First-principles data

amorphous Y0.8Mg0.2O1.4/4H-SiC interface
functional: r2SCAN with hybrid band edges
remark: a learned potential made the glass; this method failed a lab check: barrier for electrons
conduction band discontinuity ΔEc (positive if higher in Y0.8Mg0.2O1.4): 0.187 eV

I4/mmm Ba2ZrO4(001) with a P63/mmc Er(0001) overlayer
functional: r2SCAN+rVV10 with HSE06 band edges
remark: this method failed a lab check: a barrier's change between two metals on one substrate; 4f levels left out
electron injection barrier: 0.29 eV
hole injection barrier: 4.32 eV

P4mm BaTiO3(110) with a P21/m Ta2Se3(10-1) overlayer
functional: r2SCAN+rVV10 with HSE06 band edges
remark: this method failed a lab check: a barrier's change between two metals on one substrate
electron injection barrier: 0.32 eV
hole injection barrier: 2.96 eV

Hf-ended SrHfO3(010) (orthorhombic perovskite type)/Pd(001) interface
functional: r2SCAN+rVV10 with HSE06 band edges
electron injection barrier: 3.13 eV

Rh on AlN(000-1)
functional: r2SCAN with HSE06 band edges
remark: this method failed its lab check
electron injection barrier: 3.48 eV
hole injection barrier: 2.13 eV

P63/mmc InGaO3(10-12) with a P-62m Pt2Ge(10-11) overlayer
functional: r2SCAN+rVV10 with HSE06 band edges
remark: this method failed a lab check: a barrier's change between two metals on one substrate
electron injection barrier: 0.17 eV
hole injection barrier: 3.13 eV

MgO(110) (rock salt type)/Al3Sc(111) interface
functional: r2SCAN+rVV10 with HSE06 band edges
electron injection barrier: 2.24 eV

I4/mmm Ba2ZrO4(001) with a Fd-3m ScNi2(100) overlayer
functional: r2SCAN+rVV10 with HSE06 band edges
remark: this method failed a lab check: a barrier's change between two metals on one substrate
electron injection barrier: 0.40 eV
hole injection barrier: 4.21 eV

Pnma Ca2Sn(100) with a Fddd TiGe2(111) overlayer
functional: r2SCAN+rVV10 with HSE06 band edges
remark: this method failed a lab check: a barrier's change between two metals on one substrate
electron injection barrier: 0.37 eV
hole injection barrier: 0.01 eV

LaPt5/GaN(0001) interface
functional: r2SCAN with HSE06 band edges
remark: this method failed its lab check
electron injection barrier: 1.27 eV
hole injection barrier: 1.88 eV

Ta3N5(110) (pseudobrookite type)/TiN(001) interface
functional: r2SCAN+rVV10 with HSE06 band edges
electron injection barrier: 0.24 eV

TiTe/β-Ga2O3(100) interface
functional: r2SCAN with HSE06 band edges
remark: this method failed its lab check
electron injection barrier: -0.19 eV
hole injection barrier: 4.37 eV

Fm-3m SrO(100) with a Pa-3 PdSb2(110) overlayer
functional: r2SCAN+rVV10 with HSE06 band edges
remark: this method failed a lab check: a barrier's change between two metals on one substrate
electron injection barrier: 2.04 eV
hole injection barrier: 2.73 eV

Sm/AlSb(001) interface
functional: r2SCAN with HSE06 band edges
remark: this method failed a lab check: a barrier's change between two contacts on one III–V crystal; this method failed a lab check: a barrier's change between two nitrides or other such compounds on Si or Ge; 4f levels left out
electron injection barrier: 0.46 eV
hole injection barrier: 1.11 eV

ScNi on ZnSe(001)
functional: r2SCAN with HSE06 band edges
remark: this method failed its lab check
electron injection barrier: 0.56 eV
hole injection barrier: 1.73 eV

Sn/InP(110) interface
functional: r2SCAN with HSE06 band edges
remark: this method failed a lab check: a barrier's change between two contacts on one III–V crystal; this method failed a lab check: a barrier's change between two nitrides or other such compounds on Si or Ge
electron injection barrier: 0.32 eV
hole injection barrier: 1.01 eV
expt.: Sn on InP: Schottky barrier for electrons = 0.35 eV (300 K, n-type, highest reported value)